First-principles data

rhombohedral SnZnSe2 in R3m / optB86b-vdW / directional harmonic mean hole mass ⟨1/mh*⟩⁻¹ 0.380 m₀
21R-silicon carbide, +1.6% biaxial strain in (0001), no Poisson relaxation / DFT-PBE / directional harmonic mean hole mass ⟨1/mh*⟩⁻¹ 0.500 m₀ / strain energy Es 9.399 meV atom⁻¹ / half-trace of the in-plane stress tensor (compression negative) 8.745 GPa; vs experimental value: unstrained SiC (6H, P63mc): hole mass 1 m_e (single overall value)